α-cristobalite SiO2(101) with 4.9 single silanols per nm², reaction O-H* + SiMe3(OMe) → O-SiMe3* + MeOH (first ligand exchange), 1.63 nm² cell by ωB97M-V//r2SCAN+rVV10 with a CCSD(T) cluster correction (remark: not checked against measurements) => E_ads of the unreacted molecule (negative = bound) -0.84 eV, reaction energy ΔE, separated reactants → separated products -0.49 eV, energy of the adsorbed products relative to the separated reactants, before desorption -1.28 eV, energy needed to release the adsorbed product into the gas phase 0.79 eV
the aqueous cleavage of the Si-O bond of Si(CH2Cl)(OH)2-OSiH3 (a cluster model of a low-k film or a silane's monolayer) by F⁻, 3 further explicit waters, etchant at 1 mol/L, associative path by r2SCAN-D4/SMD//B3LYP-D4 (remark: this method missed its lab check) => Gibbs free energy barrier at 25 °C (largest rise from the reactants or any preceding minimum) 52.4 kJ mol⁻¹, lg(k/s⁻¹) per bond from Eyring theory at 25 °C and c(etchant) = 1 mol/L 3.6
inward diffusion of B at the Si-terminated C54-TiSi2(111) surface, axes a < b < c, 1.5 B atoms/nm², from its most stable site on the surface to that up to 2.15 Å deep by r2SCAN+rVV10 + harmonic transition-state theory on rescaled rev-vdW-DF2 geometries and vibrations (remark: not checked against measurements; the clean surface is partly reconstructed) => base-10 logarithm of the rate constant in s⁻¹ at 200 °C 3.1, base-10 logarithm of the rate constant in s⁻¹ at 300 °C 4.8, base-10 logarithm of the rate constant in s⁻¹ at 400 °C 6.1
Ti(NH)Cl3* → TiNCl3* + H* on N/Ti-terminated TiN(100) by rev-vdW-DF2 (remark: this method missed its lab check) => transition-state energy relative to the adsorbed reactant 1.54 eV
heavily doped Si (Fd-3m) with Bi substituting for 1.85% of the host atoms (9.2×10²⁰ cm⁻³), periodically doped with neutral impurities, r2SCAN cell parameters from before doping, excluding SOC by TASK on r2SCAN geometries (remark: not checked against measurements) => Fermi level relative to the conduction band minimum in the rigid-band model of the undoped host with the same number of electrons 0.270 eV, Fermi-level density of states N(EF) for the same number of electrons in rigid host bands 6.2e+21 per eV per cm³
In substituting for one Cu atom at a depth of 4.1 Å in Cu(111) by RPBE on rescaled rev-vdW-DF2 geometries (remark: the same calculation in rev-vdW-DF2 missed its lab check on pure metals) => substitution energy E_sub with InH3 gas minus 3/2 H2 as the In reservoir and solid Cu as the Cu reservoir -1.28 eV
gaseous In(NH3)⁺, singlet, cation of: ammineindium by ωB97X-D3(BJ) => E_ZPE 1.018 eV, harmonic frequency of the softest vibrational mode 244 1/cm, largest harmonic wavenumber 3572 1/cm
(11-20) 180° domain wall in wurtzite Al0.250Ga0.750N, armchair inversion domain boundary, single random configuration of 240 sites by r2SCAN+rVV10 => a-axis lattice parameter (single domain) 3.157 Å, c-axis lattice parameter (single domain) 5.130 Å